We ran r²SCAN on Th13N14 (space group R-3m) and found that its E_surf for the lowest-energy termination of the most easily formed face is 0.90 J/m^2 and its work function of the most stable termination of the lowest-energy surface is 3.91 eV.
When Be7O6S (space group P6_3) is calculated with HSE06, the calculated direct band gap is 7.82 eV.